| Crystal | System | Method | Remark | Result |
|---|---|---|---|---|
| C2/m β-Ga2O3 with 8.33% P-for-Ga substitution (3.2×10²¹ dopants per cm³) | periodic supercell, dopant charge state q = 0, site next to 4 O, undoped r2SCAN cell parameters, site point group m, SOC not included | TASK on r²SCAN geometries | not checked against measurements; another form is close in energy, and other methods may prefer it | theoretical average second-lowest impurity-band energy in the gap above the valence-band edge 2.10 eV; theoretical second-lowest in-gap impurity band bottom above the VBM 1.80 eV; theoretical second-lowest in-gap impurity-band top, E − E_VBM 2.29 eV; fraction of states filled in the second-lowest impurity band in the band gap 100 %; fraction on the phosphorus atom of the second-lowest impurity band in the gap 33 %; P-neighbor fraction of the second-lowest IB in the gap 26 % |
| Sb_Mg-doped MgZnO2 (Pmc21) at 6.25% site fraction, 1.3×10²¹ Sb/cm³ | ordered alloy host, neutral periodic dopants, undoped r2SCAN lattice kept, Wyckoff site symmetry m, no SOC | LAK on r²SCAN geometries | not checked against measurements; another form is close in energy, and other methods may prefer it | theoretical average second-lowest impurity-band energy in the gap above the valence-band edge 0.70 eV; theoretical second-lowest in-gap impurity band bottom above the VBM 0.59 eV; theoretical second-lowest in-gap impurity-band top, E − E_VBM 0.71 eV; fraction of states filled in the second-lowest impurity band in the band gap 100 %; fraction on the antimony atom of the second-lowest impurity band in the gap 24 %; Sb-neighbor fraction of the second-lowest IB in the gap 55 % |
| F-43m 3C-SiC with 1.56% Pb occupancy of the C site (7.6×10²⁰ cm⁻³) | periodic dopants in charge state q = 0, undoped lattice parameters from r2SCAN, w/o SOC | LAK on r²SCAN geometries | not checked against measurements | theoretical average second-lowest impurity-band energy in the gap above the valence-band edge 1.25 eV; theoretical second-lowest in-gap impurity band bottom above the VBM 1.09 eV; theoretical second-lowest in-gap impurity-band top, E − E_VBM 1.43 eV; fraction of states filled in the second-lowest impurity band in the band gap 100 %; fraction on the lead atom of the second-lowest impurity band in the gap 31 %; Pb-neighbor fraction of the second-lowest IB in the gap 21 % |